1. In5GaN3As3 (space group P3m1, no. 156), 20 GPa: DFT-r2SCAN change in volume -12.84 %
2. Sr2RuPt3Si4 (space group P-4m2): DFT-PBEsol volume 18 Å³/atom